DFT results

With DFT-PBEsol, we obtain for defect chalcopyrite zinc aluminum selenide an E$_f$ of -0.80 eV per atom.
Calculations on the (001) surface of TaNb2Al9 (Immm) (5.7 Å film) with WC (remark: doubtful: it includes the strain energy of another functional's geometry) yield a surface energy γ of 2.21 J m-2.
With DFT-PBEsol, we obtain for Co3Pt2Cu3Al8 (Pmm2) a density of states within about 0.4 eV of the Fermi energy of 0.383 states/eV per atom, a spin polarization P close to the Fermi level of 1.45 % and a maximum site-projected spin moment of 0.552 μ_B.
Calculations on Hg on the In site in GaInSe$_2$ (R3m) (sublattice concentration 1/7) with PBE+D3(BJ) yield a length of lattice vector a of 3.913 Å, a cell parameter along the c axis of 23.88 Å, a mean dopant–neighbour distance over the 4 closest atoms of 2.672 Å and a change in cell volume per atom of -0.984 %.
With optB88-vdW, we obtain for the (100) surface of SrCu2Ge2 (I4/mmm) (4.2 Å film) (remark: doubtful) a density of states within about 0.2 eV of the Fermi energy of 0.605 states/eV per atom.
With DFT-PBE, we obtain for rock-salt cadmium oxide (001) (thickness t = 4.7 Å) (remark: doubtful: it includes the strain energy of another functional's geometry) a surface energy γ of 0.46 J m-2. Experiment gives CdO (Fm-3m) a mean surface energy of 0.5 J/m² (rough surface enthalpy from heat of dissolution of powder, heat of solution calorimetry).
Calculations on a neutral lattice vacancy (site 2 of 2) in silver (Ag) (C2/m) (27-site supercell) with LAK yield a density of states within about 0.4 eV of the Fermi energy of 0.247 states/eV per atom.
Calculations on Al on the Ge site in a sheet of germanium selenide (GeSe) (dopant: Al, 12.5%) with DFT-HSE06 (remark: doubtful) yield a WF of 3.49 eV.
With DFT-r2SCAN, we obtain for MoTi$_5$N$_6$ (100) (C2/m) (thickness t = 8.9 Å) a surface energy γ of 2.80 J m-2.
Calculations on HgCd$_2$SeTe$_2$ (P3m1) with Stillinger-Weber (force field) (remark: without LO-TO splitting) yield a maximum zone-center phonon frequency (no LO-TO splitting) of 238 cm^-1.
Calculations on Ga4AsP3 (P-43m) with PBE+D3(BJ) yield a modulus of rigidity (Hill average) of 47.95 GPa, a modulus of elasticity (Hill average) of 120.3 GPa, a frequency of the highest optical mode at Γ in the computed cell of 360.4 cm^-1, a formation energy referenced to the F$\bar{4}$3m phases of GaAs and GaP of 5.739 meV per atom, a Voigt-Reuss-Hill Poisson ratio ν$_{VRH}$ of 0.255 and an empirically estimated Vickers hardness of 7.240 GPa.
With DFT-PBEsol, we obtain for Ge on the Si site (next to 2 Si, 4 Ti and 3 Zr) in TiZrSi$_2$ (Pmn2$_1$) (dopant: Ge, 25%) a density of states within about 0.4 eV of the Fermi energy of 0.368 states/eV per atom.
Calculations on an ultrathin sheet of calcium chloride (CaCl$_2$) (R$\bar{3}$m) (layer number N = 1) with DFT (LDA) (remark: doubtful: it includes the strain energy of another functional's geometry) yield an E$_f$ of -2.69 eV per atom.
Calculations on Si$_4$GeC$_3$ (P$\bar{4}$3m) with DFT-r2SCAN yield a volume of 12.8 Å3/atom.
With rev-vdW-DF2, we obtain for Bi on the Se site in MoWSeTe$_3$ (P3m1) (sublattice concentration 1/4) an energy of substitution of 1.83 eV.
Calculations on the (110) surface of hieratite (potassium hexafluorosilicate) (thickness t = 11.4 Å) with DFT-r2SCAN yield a surface energy γ of 0.23 J m-2.
Calculations on an ultrathin sheet of CdMgI$_4$ with revTPSS yield a calculated energy band gap of 2.51 eV.
With DFT-PBE, we obtain for AlPdTiAs (Pmn2$_1$) a length of lattice vector a of 3.588 Å, a unit-cell parameter b of 5.824 Å, a cell parameter along the c axis of 6.543 Å, a density ρ of 6.223 g/cm³, an average nearest-neighbor distance ⟨d$_{NN}$⟩ of 2.550 Å and a minimum interatomic distance of 2.540 Å.
Calculations on Nb$_2$TaHf$_3$N$_6$ (P3m1) with MACE-MPA-0 (machine-learned potential) yield a bulk modulus of 315 GPa.
Calculations on a neutral Al-on-In antisite defect (site 3 of 3) in AlGa$_2$In$_3$P$_6$ (P3m1) (36-site supercell) with DFT-PBE yield an average outward relaxation of the first-neighbor shell around the defect of -0.146 Å and a max. displacement of host atoms of 0.178 Å.
With PET-OMat-S+D3(BJ) (machine-learned potential), we obtain for rock-salt cadmium sulfide (001) (Fm$\bar{3}$m) (thickness t = 13.6 Å) a surface energy γ of 0.57 J m-2.
Calculations on a (0001) film of CdSnO3 (about 15 Å thick (on the ordered crystal's own axes), with Zn for the outermost Cd) with PBE+D3 yield a calculated energy band gap of 1.70 eV.
With DFT-PBEsol, we obtain for hafnium carbide (HfC) (Immm) a length of lattice vector a of 3.257 Å, a unit-cell parameter b of 3.256 Å, a cell parameter along the c axis of 4.605 Å, a density ρ of 12.96 g/cm³, an average nearest-neighbor distance ⟨d$_{NN}$⟩ of 2.302 Å and a mean interatomic distance between carbon and its 6 nearest neighbouring atoms of 2.303 Å. Measurements on HfC (face-centred cubic, Fm-3m) find a density of 12.7 g/cm³ (theoretical density).
With DFT (LDA), we obtain for a neutral Mo-on-W antisite in WMoN2 (P63/mmc) (32-atom cell, from the pure elements) (remark: doubtful: it includes the strain energy of another functional's geometry) a ΔE$_f$ of -0.53 eV.
With DFT-PBE, we obtain for CuNi (001) (P4/nmm) (thickness t = 21.1 Å) (remark: doubtful: it includes the strain energy of another functional's geometry) a surface energy γ of 1.50 J m-2.
Calculations on Si$_7$C$_4$Ge$_3$ (Imm2) with DFT-PBE yield an E$_f$ of 0.20 eV per atom.
Calculations on zinc-blende gallium phosphide (F$\bar{4}$3m) with PBE+D3 yield a calculated energy band gap of 1.62 eV. Experimentally, GaP (F-43m) has a band gap of 2.25 eV (p-type).
With revPBE+D3(BJ), we obtain for bismuth telluride (Bi$_2$Te$_3$) (R$\bar{3}$m) an average electron effective mass of 0.10 m₀. When it is measured, the electron mass is 0.58 m_e (tetradymite, density-of-states).
With PET-OMat-S (machine-learned potential), we obtain for TiReFeCo (P4mm) a bulk modulus of 177 GPa.
Calculations on AlIn$_2$P$_2$Sb (P$\bar{3}$m1) with PET-MAD-S 1.6 (machine-learned potential) yield a c$_{44}$ of 29.20 GPa, a Voigt-Reuss-Hill Poisson ratio ν$_{VRH}$ of 0.340, a v$_L$ (polycrystal) of 4.287 km/s, a transverse wave speed c$_T$ in a polycrystalline solid of 2.112 km/s and a Debye temperature from elastic wave velocities of 254.2 K.
Calculations on a neutral lattice vacancy in alpha-aluminum (27-site supercell) with DFT-PBE (remark: doubtful: the k-mesh, or the interpolation on it, may be too coarse) yield a density of states within about 0.4 eV of the Fermi energy of 0.372 states/eV per atom.
With PBE+U, we obtain for cubic perovskite strontium titanate a bulk modulus of 166 GPa. As measured, it has a bulk modulus of 176 GPa (tausonite, powder, isothermal, static compression).